Calculated properties

compound & symmetry & theory & median energy of optical transitions [eV] \\
\hline
rubidium hexafluorotitanate (Rb₂TiF₆) & Fm3̄m & PBEsol & 11.36 \\